{"formula": "monoclinic MoNbAs₄", "sg": "P2/m", "xc": "DFT (r2SCAN)", "electronic density of states near the Fermi level (within about 0.4 eV) [states/eV per atom]": 0.337}
{"formula": "orthorhombic SnGe₄Se₅", "sg": "Immm", "case": "uniaxial strain ε = +2% along [001]", "xc": "DFT (PBEsol)", "total energy per atom referenced to zero strain [meV atom⁻¹]": 2.285, "tension-positive uniaxial stress [GPa]": 1.667}
{"formula": "Ag2CuPO4", "sg": "P1", "case": "-1.6% uniaxial strain along [001]", "xc": "BEEF-vdW", "effective mass of electrons [m₀]": 0.92}
{"formula": "trigonal Nb₂ZrSi₂C₅", "sg": "P3m1", "case": "P3m1 ordering, 40% unlike pairs", "xc": "DFT (r2SCAN)", "V/N [Å3/atom]": 13.1}
{"formula": "orthorhombic Ti₂CaO₄", "sg": "Cmcm", "case": "(001) plane strained biaxially by -0.5%", "xc": "DFT (PBEsol)", "electronic density of states near the Fermi level (within about 0.4 eV) [states/eV per atom]": 0.418, "total energy per atom referenced to zero strain [meV atom⁻¹]": 0.663, "average in-plane stress (tensile positive) [GPa]": -1.762}
{"formula": "cubic Pb₆Ir₇Y₄", "sg": "Im3̄m", "case": "uniaxial strain ε = +1% along [001]", "xc": "DFT (r2SCAN)", "V/N [Å3/atom]": 20.6}
{"formula": "orthorhombic CoV₁₁", "sg": "Immm", "xc": "optB86b-vdW", "electronic density of states near the Fermi level (within about 0.4 eV) [states/eV per atom]": 1.306}
{"formula": "triclinic C₄H₄TlI₃N₂", "sg": "P1̄", "xc": "N12", "remark": "doubtful", "harmonic mean of the directional hole effective masses [m₀]": 3.070}
{"formula": "Sr2Rh2Ru", "sg": "Immm", "xc": "DFT (r2SCAN)", "electronic density of states near the Fermi level (within about 0.2 eV) [states/eV per atom]": 0.556, "spin polarization near EF [%]": -11.83, "largest single-site spin moment (m_max) [μB]": 1.025}
{"formula": "rhombohedral AlCu₂Sr₂", "sg": "R3̄m", "case": "(0001) plane strained biaxially by +1.2%", "xc": "DFT (PBEsol)", "V/N [Å3/atom]": 29.3}
{"formula": "C14H4S12", "sg": "P-1", "xc": "HSE06+D3", "calculated bandgap energy [eV]": 2.13}
{"formula": "tetragonal Au₅CrAs", "sg": "P4/mmm", "xc": "WC", "remark": "not the ground state", "total magnetic moment per atom [Bohr magnetons per atom]": 0.59}
{"formula": "monoclinic Ag₂KCs₃P₂", "sg": "Pm", "xc": "DFT-LDA", "formation energy from the elements [eV per atom]": -0.37}
{"formula": "ReMo2PtTe8", "sg": "P2/m", "xc": "optB88-vdW", "V/N [Å3/atom]": 27.1}
{"formula": "LiNaBi2S4", "sg": "P2/m", "xc": "DFT (PBEsol)", "remark": "without LO-TO splitting", "highest phonon wavenumber at q = 0 (without LO–TO splitting) [cm-1]": 263}
{"formula": "rhombohedral AuPd₂Nb", "sg": "R3̄m", "xc": "DFT (r2SCAN)", "calculated density [g/cc]": 12.81, "⟨dNN⟩ [Å]": 2.793, "a [Å]": 2.852, "c-axis length [Å]": 27.74, "⟨dNN⟩ (Nb site, 12-fold coordination) [Å]": 2.813}
{"formula": "cubic TiZnBr₆", "sg": "Fm3̄m", "xc": "PBEsol+U", "remark": "doubtful", "harmonic mean of the directional hole effective masses [m₀]": 0.955}
{"formula": "monoclinic C₂H₂Cl₄", "sg": "P2₁/c", "case": "under 0.5 GPa", "xc": "SevenNet-l3i5+D3(BJ) (machine-learned potential)", "V/N [Å3/atom]": 16.9}
{"formula": "triclinic Sn₃Mg₄GeSb₈", "sg": "P1", "xc": "DFT (PBEsol)", "effective mass of electrons [m₀]": 0.05}
{"formula": "Ca2BiI", "sg": "P3m1", "xc": "DFT-LDA", "remark": "without LO-TO splitting", "highest phonon wavenumber at q = 0 (without LO–TO splitting) [cm-1]": 215}
{"formula": "chalcopyrite cadmium tin diarsenide", "xc": "DFT (r2SCAN)", "calculated density [g/cc]": 5.574, "⟨dNN⟩ [Å]": 2.634, "a [Å]": 6.144, "c-axis length [Å]": 12.03, "⟨dNN⟩ (Sn site, 4-fold coordination) [Å]": 2.626, "experimental value": "density = 5.72 g/cm³ (chalcopyrite), a = 6.092 Å (chalcopyrite, X-ray diffraction)"}
{"formula": "tetragonal Zn₄AuAgPd₆", "sg": "I4/mmm", "xc": "DFT (r2SCAN)", "a [Å]": 4.154, "c-axis length [Å]": 20.36, "calculated density [g/cc]": 11.39, "⟨dNN⟩ [Å]": 2.629}
{"formula": "rhombohedral Cd₆S₅Te", "sg": "R3", "xc": "hybrid DFT (HSE06)", "calculated direct band gap [eV]": 1.897}
{"formula": "hexagonal MoNbN₂", "sg": "P6̄m2", "xc": "r2SCAN+D3(BJ)", "electronic density of states near the Fermi level (within about 0.2 eV) [states/eV per atom]": 0.446, "mean Fermi velocity ⟨vF⟩ [10⁵ m/s]": 4.877}